Simulation summary

When a Co dopant on a Fe site (CoFe) in TiFe in Pm-3m (6.25% Co-doped) is calculated with PBEsol, the density of states within about 0.4 eV of the Fermi level is 0.464 states/eV per atom.

When TaTiW2 in P2/m is calculated with PBE, the density of states within about 0.4 eV of the Fermi level is 1.067 states/eV per atom.

When TaNbTiN3 in P3 is calculated with RPBE, the density of states within about 0.4 eV of the Fermi level is 0.251 states/eV per atom.

When Ta5NbC3 in Cm is calculated with PBEsol, the density of states within about 0.4 eV of the Fermi level is 0.315 states/eV per atom.

When Mn2Fe2Co10NiPd in I4/mmm is calculated with LDA (VWN), the density of states within about 0.4 eV of the Fermi level is 1.498 states/eV per atom, the spin polarisation near the Fermi level is 2.97 % and the largest spin moment on one atom is 2.635 μB.

We ran PBEsol on AgCu2Sn in Pmm2 and found that its density of states within about 0.4 eV of the Fermi level is 0.268 states/eV per atom.

We ran PBEsol on Mo6PtAl in Pm-3 and found that its density of states within about 0.4 eV of the Fermi level is 0.650 states/eV per atom.

When TaNb2P3 in P-6m2 is calculated with r2SCAN, the density of states within about 0.4 eV of the Fermi level is 0.231 states/eV per atom.

When a Zr dopant on a Ta site (ZrTa) in TiTaCo6 in P4/mmm (on 1 of 4 sublattice sites) is calculated with r2SCAN, the density of states within about 0.4 eV of the Fermi level is 0.930 states/eV per atom.

When SnC2Si2 in Cm is calculated with MS2, the density of states within about 0.4 eV of the Fermi level is 0.220 states/eV per atom.

When B2CTe in R3m is calculated with LDA, the density of states within about 0.4 eV of the Fermi level is 0.202 states/eV per atom.

When a S dopant on an O site (SO) in cesium superoxide in I4/mmm (1-in-16 doping, with -2% equibiaxial strain parallel to (001)) is calculated with r2SCAN, the density of states within about 0.4 eV of the Fermi level is 1.167 states/eV per atom.